Computed values

## K2SeCl4 in I4/mmm, No. 139
DFT (PBEsol) results
remark: doubtful
orientationally averaged effective hole mass (harmonic average): 5.091 m0

## Te4AsP3Se2 in Cm, No. 8
SCAN+rVV10 results
orientationally averaged effective hole mass (harmonic average): 0.222 m0

## CsCdZn3As3 in Pmm2
DFT (r2SCAN) results
remark: doubtful: the gap is so narrow that the bands may be inverted
orientationally averaged effective hole mass (harmonic average): 0.280 m0

## Bi4SnS7 in P-3m1, No. 164
vdW-DF2 results
remark: doubtful
orientationally averaged effective hole mass (harmonic average): 0.786 m0

## NbTaAg2Cs4Se8 in F222, No. 22
DFT (r2SCAN) results
orientationally averaged effective hole mass (harmonic average): 1.471 m0
G_H: 6.82 GPa
isotropic Young's modulus in the Voigt–Reuss–Hill (VRH) scheme: 17.73 GPa
highest zone-center phonon frequency of the computed cell: 316.1 cm⁻¹
formation energy referenced to the Fddd phases of Cs2AgNbSe4 and Cs2AgTaSe4: 0.020 meV per atom
ν_VRH: 0.300

## AlYCl6 in C2, No. 5
r²SCAN+D3(BJ)-ATM+SOC results
remark: doubtful
orientationally averaged effective hole mass (harmonic average): 1.976 m0

## Ga2Sc2BN5 in Imm2
DFT (r2SCAN) results
orientationally averaged effective hole mass (harmonic average): 1.015 m0

## GaAlS3 in R3c
DFT (PBEsol) results
orientationally averaged effective hole mass (harmonic average): 0.603 m0
G_H: 44.63 GPa
isotropic Young's modulus in the Voigt–Reuss–Hill (VRH) scheme: 116.4 GPa
stiffness matrix element C11: 170.9 GPa
stiffness matrix element C12: 77.43 GPa

## Sc2MgSeS2Te in P1, No. 1
mBJ results
remark: doubtful
orientationally averaged effective hole mass (harmonic average): 2.406 m0

## InSb3STe3Se2 in Cm, No. 8
rVV10 results
remark: doubtful
orientationally averaged effective hole mass (harmonic average): 0.349 m0

## Ca2AsCl in P4/mmm, No. 123
rSCAN results
orientationally averaged effective hole mass (harmonic average): 0.191 m0

## Pb5Sn3O12 in P1, No. 1
DFT (r2SCAN) results
remark: doubtful
orientationally averaged effective hole mass (harmonic average): 3.088 m0

## Ga2AlLaO6 in R-3, No. 148
TM results
orientationally averaged effective hole mass (harmonic average): 1.622 m0

## GaCa3AsO3 in P6_3/mmc, No. 194
DFT (LDA) results
orientationally averaged effective hole mass (harmonic average): 0.549 m0

## PdCs2S2 in Immm, No. 71
DFT (PBEsol) results
orientationally averaged effective hole mass (harmonic average): 1.066 m0
G_H: 15.24 GPa
isotropic Young's modulus in the Voigt–Reuss–Hill (VRH) scheme: 39.85 GPa
ν_VRH: 0.308
polycrystalline longitudinal sound velocity: 3.251 km/s

## HgZn5S5Se in P3m1
MVS results
orientationally averaged effective hole mass (harmonic average): 0.581 m0

## InBaP in P3m1, No. 156
DFT (r2SCAN) results
orientationally averaged effective hole mass (harmonic average): 0.338 m0

## AlNaSbH in P6_3mc, No. 186
DFT (r2SCAN) results
orientationally averaged effective hole mass (harmonic average): 0.281 m0

## MgHgS2 in P-4m2
DFT (r2SCAN) results
orientationally averaged effective hole mass (harmonic average): 0.422 m0
relative total energy (R-3m phase taken as zero): -33.83 meV per atom

## TiCsO6Cl in P312, No. 149
DFT (PBEsol) results
remark: doubtful
orientationally averaged effective hole mass (harmonic average): 2.938 m0

## HgCdMg2SSe3 in Amm2, No. 38
SG4 results
orientationally averaged effective hole mass (harmonic average): 0.297 m0
G_H: 14.58 GPa
isotropic Young's modulus in the Voigt–Reuss–Hill (VRH) scheme: 39.94 GPa
highest zone-center phonon frequency of the computed cell: 326.8 cm⁻¹
formation energy referenced to the Amm2 phases of Cd3HgSSe3 and Mg3HgSSe3: -1.921 meV per atom
ν_VRH: 0.370

## BaLi2Se2 in I4/mmm, No. 139
PBEsol+D3 results
orientationally averaged effective hole mass (harmonic average): 0.515 m0

## GaBiAg2Te4 in I-4, No. 82
DFT (PBEsol) results
orientationally averaged effective hole mass (harmonic average): 0.462 m0
stiffness matrix element C11: 51.93 GPa
stiffness matrix element C12: 38.76 GPa
stiffness matrix element C13: 39.51 GPa
stiffness matrix element C33: 54.18 GPa

## ZrBaAs2O8 in P-3m1, No. 164
DFT (r2SCAN) results
orientationally averaged effective hole mass (harmonic average): 2.012 m0

## Sc2MgGeO6 in R3, No. 146
DFT (r2SCAN) results
remark: doubtful
orientationally averaged effective hole mass (harmonic average): 2.345 m0

## Ca2BaO3 in Immm, No. 71
DFT (LDA) results
orientationally averaged effective hole mass (harmonic average): 0.859 m0

## HfSc2SrO6 in P-3m1, No. 164
DFT (r2SCAN) results
remark: doubtful
orientationally averaged effective hole mass (harmonic average): 1.821 m0

## CoK2O2F in P-3m1, No. 164
hybrid DFT (HSE06) results
remark: doubtful
orientationally averaged effective hole mass (harmonic average): 3.466 m0

## Ga3AlHg2Se4 in Cm, No. 8
DFT (r2SCAN) results
orientationally averaged effective hole mass (harmonic average): 0.445 m0
highest zone-center phonon frequency of the computed cell: 401.4 cm⁻¹
formation energy referenced to the C2/m phases of HgGa2Se2 and HgAl2Se2: -6.222 meV per atom

## BeCdSi2As4 in I-4
TASK results
orientationally averaged effective hole mass (harmonic average): 0.247 m0

## Co4Sb4TeSe3 in R3
DFT (PBEsol) results
orientationally averaged effective hole mass (harmonic average): 0.376 m0
G_H: 81.70 GPa
isotropic Young's modulus in the Voigt–Reuss–Hill (VRH) scheme: 199.8 GPa
stiffness matrix element C11: 227.9 GPa
stiffness matrix element C12: 65.83 GPa
stiffness matrix element C13: 71.83 GPa

## Al2AsBi in C222, No. 21
DFT (PBEsol) results
orientationally averaged effective hole mass (harmonic average): 0.105 m0
G_H: 30.00 GPa
isotropic Young's modulus in the Voigt–Reuss–Hill (VRH) scheme: 76.28 GPa
ν_VRH: 0.271
polycrystalline longitudinal sound velocity: 4.286 km/s